vacancy-ordered double perovskite Rb2ZrCl6, (111) surface, d_slab = 11.7 Å / DFT (LDA) (remark: doubtful: it includes the strain energy of another functional's geometry) / γ_surf 0.15 J/m²
ThCu2P2 (space group P-3m1), (11-20) surface, d_slab = 7.9 Å / DFT-r2SCAN / γ_surf 1.12 J/m²
Pt8Ni (space group I4/mmm), (100) surface, 4.1 Å film / DFT-r2SCAN (remark: doubtful) / γ_surf 2.16 J/m²
Rh2Pd13 (space group P-1), (010) surface, d_slab = 11.6 Å / DFT-r2SCAN (remark: doubtful) / γ_surf 1.89 J/m²
Sc2CoSi2 (space group C2/m), (010) surface, d_slab = 7.8 Å / DFT-HSE06 (remark: doubtful: it includes the strain energy of another functional's geometry) / γ_surf 2.15 J/m²
Bi2SSe2 (space group Pnma), (001) surface, 5.8 Å film / DFT-HSE06 / γ_surf 0.28 J/m²
In5N3As2 (space group R-3m), (11-20) surface, 5.2 Å film / DFT-PBEsol / γ_surf 0.74 J/m²
SrIrZn2 (space group R-3m), (10-10) surface, d_slab = 9.9 Å / DFT (LDA) (remark: doubtful: it includes the strain energy of another functional's geometry) / γ_surf 1.82 J/m²
Sr2Ag2Ga (space group C2/c), (100) surface, 20.0 Å film / PET-MAD-S 1.6 (machine-learned potential) / γ_surf 0.62 J/m²
orthorhombic BiMnO3, (100) surface, d_slab = 11.2 Å / CHGNet 0.3.0 (machine-learned potential) / γ_surf 0.31 J/m²
LaMnRuP2 (space group I-4m2), (100) surface, 4.0 Å film / PBEsol+SOC / γ_surf 1.88 J/m²
Cs2TaI6 (space group Fm-3m), (111) surface, d_slab = 13.1 Å / optPBE-vdW (remark: doubtful: it includes the strain energy of another functional's geometry) / γ_surf 0.16 J/m²